Simulation summary

When NiMnO2F2 in #13 (300 K) is calculated with r²SCAN+U, the frequency at 50% cumulative lattice thermal conductivity for 100 nm grains is 124 cm⁻¹ and the frequency at 90% cumulative lattice thermal conductivity for 100 nm grains is 278 cm⁻¹. When TiW7 in Im-3m is calculated with r²SCAN, the vibrational free energy at 50 K is 33 meV/atom, the vibrational free energy at 100 K is 30 meV/atom, the vibrational free energy at 200 K is 13 meV/atom, the vibrational free energy at 298 K is -14 meV/atom, the vibrational free energy at 600 K is -140 meV/atom and the vibrational free energy at 1000 K is -367 meV/atom. We ran r²SCAN+rVV10 on Al2SbTe4 in #126 and found that its single-axis rms displacement u_rms (Al, 0 K) is 0.056 angstrom, its single-axis rms displacement u_rms (Sb, 0 K) is 0.044 angstrom and its single-axis rms displacement u_rms (Te, 0 K) is 0.042 angstrom. When holes in BaSrTi2O6 in P4/mmm is calculated with HSE06 with spin–orbit coupling, the Seebeck coefficient (1e+18 cm⁻³ doping, 300 K) is 721 μV/K, the Seebeck coefficient (1e+19 cm⁻³ doping, 300 K) is 523 μV/K, the Seebeck coefficient (1e+20 cm⁻³ doping, 300 K) is 328 μV/K and the Seebeck coefficient (1e+21 cm⁻³ doping, 300 K) is 149 μV/K. When holes in SrSn2As2 in R-3m is calculated with HSE06 with spin–orbit coupling, the Seebeck coefficient (1e+18 cm⁻³ doping, 300 K) is -72 μV/K, the Seebeck coefficient (1e+19 cm⁻³ doping, 300 K) is 134 μV/K and the Seebeck coefficient (1e+20 cm⁻³ doping, 300 K) is 74 μV/K. We ran r²SCAN on Sr2MnN3 (strontium manganese nitride) in #64 and found that its frequency of the highest phonon mode is 900 cm⁻¹, its highest zone-center longitudinal optical phonon frequency is 900 cm⁻¹, its average phonon frequency is 321 cm⁻¹, its TD derived from the average phonon frequency is 617 K, its maximum phonon gap is 165 cm⁻¹ and its energy of zero-point lattice vibrations is 59.8 meV/atom. When free carriers (electrons) in Sc2Mo3Si4 (scandium molybdenum silicide) in #62 is calculated with r²SCAN with spin–orbit coupling (remark: The undoped crystal's own electrons and holes change the coefficient by 10 μV/K or more up to 10²¹ per cm³ at 300 K, up to 10²¹ at 600 K and up to 10²¹ at 900 K, and the second set's often at heavier doping and lower temperature too. Those values, of which some even have their sign reversed, hang on the overlap, and on giving electrons and holes the same relaxation time. HSE06 gives these bands no gap), the Seebeck coefficient (1e+18 cm⁻³ doping, 600 K) is -4 μV/K, the Seebeck coefficient (1e+19 cm⁻³ doping, 600 K) is -5 μV/K, the Seebeck coefficient (1e+20 cm⁻³ doping, 600 K) is -10 μV/K and the Seebeck coefficient (1e+21 cm⁻³ doping, 600 K) is -54 μV/K. When free carriers (electrons) in soluble anhydrite (CaSO4) in #181 is calculated with HSE06 with spin–orbit coupling, the (S²σ/τ)_max at T = 300 K is 3.3 ×10¹⁰ W/(m K² s), the (S²σ/τ)_max at T = 600 K is 9.0 ×10¹⁰ W/(m K² s) and the (S²σ/τ)_max at T = 900 K is 16 ×10¹⁰ W/(m K² s). When Sr2Sn3O8 (strontium tin oxide) in #186 is calculated with r²SCAN, the band center of the strongest IR absorption is 383 cm⁻¹, the intensity of the strongest IR band is 2555 km/mol, the total IR intensity is 7686 km/mol and the frequency of the highest polar LO mode is 654 cm⁻¹. We ran r²SCAN on AgIn5O8 in F-43m and found that its average on-site force constant of Ag is 72 N/m, its average on-site force constant of In is 247 N/m and its average on-site force constant of O is 170 N/m. When Ba3La2(CO3)5F2 in #12 is calculated with r²SCAN, the static dielectric constant κ is 10.7. When Y(SeO3)F in #14 is calculated with r²SCAN, the formation energy is -2.58 eV/atom.